DFT results

We ran DFT-PBEsol on alpha-NaS and found that its harmonic mean of the directional hole effective masses is 0.986 m0. We ran DFT-PBEsol on Rb<sub>4</sub>ZrSe<sub>4</sub> (rubidium zirconium selenide) (#215) (+2% (110) biaxial strain, out-of-plane dimension fixed) (remark: doubtful) and found that its harmonic mean of the directional hole effective masses is 5.234 m0. We ran mBJ on Tl<sub>2</sub>CO<sub>3</sub> (#12) (+4.5% (010) biaxial strain) (remark: doubtful) and found that its harmonic mean of the directional hole effective masses is 1.681 m0. When InAlAsP (#25) is calculated with DFT-PBE, the harmonic mean of the directional hole effective masses is 0.166 m0. When CdBeF<sub>4</sub> (cadmium beryllium fluoride) (#65) is calculated with DFT-PBEsol, the harmonic mean of the directional hole effective masses is 1.415 m0. When NaLaZr<sub>2</sub>O<sub>6</sub> (sodium lanthanum zirconium oxide) (#51) (+3.6% (010) biaxial strain) is calculated with LAK (remark: doubtful), the harmonic mean of the directional hole effective masses is 4.592 m0. Experiment gives GaP (sphalerite, F-43m) a hole mass of 0.67 m_e. When wurtzite GaP (P63mc) is calculated with WC, the harmonic mean of the directional hole effective masses is 0.229 m0. When Al<sub>4</sub>Te<sub>2</sub>SeS (#156) (same cell size and shape as Ga<sub>4</sub>Te<sub>2</sub>SeS) is calculated with PBE+D3(BJ), the harmonic mean of the directional hole effective masses is 0.308 m0. When WMoTe<sub>4</sub> (tungsten molybdenum telluride) (#59) (under uniaxial strain of +1.5% in the [001] direction, other dimensions fixed) is calculated with DFT-PBE, the harmonic mean of the directional hole effective masses is 1.377 m0. We ran DFT-PBE on cubic perovskite BaZrO<sub>3</sub> (under uniaxial strain of -2.4% in the [110] direction, other dimensions fixed) (remark: doubtful) and found that its harmonic mean of the directional hole effective masses is 1.237 m0. We ran DFT-PBEsol on SiO<sub>2</sub> (#15) (ε_[001] = -1.6%, uniaxial) (remark: doubtful) and found that its harmonic mean of the directional hole effective masses is 2.711 m0. We ran PBE+D3 on MgHgAs2O7 (C2) (remark: doubtful: the cell isn't fully relaxed) and found that its harmonic mean of the directional hole effective masses is 2.459 m0. When MgInAlO<sub>4</sub> (magnesium indium aluminum oxide) (#160) (ε_[0001] = +2.4%, uniaxial) is calculated with DFT-PBEsol, the harmonic mean of the directional hole effective masses is 2.496 m0, the strain energy per atom is 3.775 meV atom⁻¹ and the stress along the uniaxial loading direction (positive for tension) is 4.687 GPa. When TaSbO<sub>5</sub> (#107) is calculated with WC (remark: doubtful), the harmonic mean of the directional hole effective masses is 1.515 m0. We ran DFT-PBE on ZrO2 (Pca21) (+3% biaxial strain in the (100) plane) and found that its harmonic mean of the directional hole effective masses is 1.383 m0, its strain energy per atom is 26.14 meV atom⁻¹ and its average in-plane stress (tensile positive) is 12.11 GPa. When BaSrHfZrO6 (F-43m) (on the lattice of BaSrHfTiO6) is calculated with DFT-PBE (remark: doubtful), the harmonic mean of the directional hole effective masses is 1.205 m0. We ran DFT (LDA) on InAl<sub>2</sub>Sb<sub>3</sub> (indium aluminum antimonide) (#156) and found that its harmonic mean of the directional hole effective masses is 0.094 m0. When Cd<sub>3</sub>ZnS<sub>4</sub> (cadmium zinc sulfide) (#6) is calculated with DFT-PBEsol, the harmonic mean of the directional hole effective masses is 0.355 m0. When NbNO (#109) (P = 8 GPa) is calculated with DFT-PBE, the harmonic mean of the directional hole effective masses is 0.473 m0. When a sheet of Sc2SeTe2 (-1.2% uniaxial strain in its plane, at right angles to a shortest lattice vector) is calculated with GLLB-SC, the harmonic mean of the directional hole effective masses is 0.225 m0. When macedonite (PbTiO<sub>3</sub>) (under uniaxial strain of +1.6% in the [110] direction, other dimensions fixed) is calculated with DFT-PBEsol, the harmonic mean of the directional hole effective masses is 0.489 m0, the strain energy per atom is 2.418 meV atom⁻¹ and the stress along the uniaxial loading direction (positive for tension) is 4.220 GPa. When Sn<sub>2</sub>GeSiO<sub>8</sub> (#10) is calculated with r2SCAN+D3(BJ), the harmonic mean of the directional hole effective masses is 1.464 m0. When Al5P4As (I-4m2) is calculated with DFT-PBE, the harmonic mean of the directional hole effective masses is 0.332 m0. We ran DFT-PBEsol on Cs2PbO3 (Cmcm) (+3% biaxial strain in the (001) plane, other dimensions held) (remark: doubtful) and found that its harmonic mean of the directional hole effective masses is 2.718 m0 and its strain energy per atom is 9.949 meV atom⁻¹.